[r2SCAN+rVV10 with the gap of HSE06, with independent particles] tetragonal LiCdAl3Sb4 (P-42m): film's extinction coefficient k at 365 nm = 1.74, film's refractive index n at 365 nm = 4.78
[r2SCAN] Co3Ge2As (P-62m): volume = 13.7 Å³ per atom
[r2SCAN] RbUSbO6 (P41): density = 5.77 g/cm³, energy above competing phases = -6 meV/atom, cohesive energy = 5.32 eV/atom
[r2SCAN] L21 Fe2TaAl: bulk modulus = 239 GPa
[r2SCAN with the gap of HSE06, with independent particles] rhombohedral Bi2SeS2 (R3m): film's extinction coefficient k at 365 nm = 3.13, film's refractive index n at 365 nm = 4.87
[r2SCAN] Ir4ZnGa2Ge3 (P21212), (011) surface: surface energy = 1.46 J/m²
[r2SCAN] trigonal Ni2BeSi2 (P-3m1): density = 5.41 g/cm³, cohesive energy = 4.96 eV/atom, states at Fermi level = 0.21 per eV per atom
[a learned potential, on a structure that the potential relaxed and DFT didn't] hexagonal CsNiO2 (P6/mmm): volume by a learned potential, on a structure that it relaxed and DFT didn't = 19.04 Å³ per atom, formation energy by a learned potential, on a structure that it relaxed and DFT didn't = -1.208 eV per atom, energy above rivals by a learned potential, on a structure that it relaxed and DFT didn't = 120 meV per atom